We ran r2SCAN meta-GGA on copper in Fm$\bar{3}$m (shear plane (110), shear direction [001], remaining stresses zero) and found that its Cu–Cu distance for the most elongated Cu–Cu neighbor pair under 17.5% shear strain is 2.721 Å.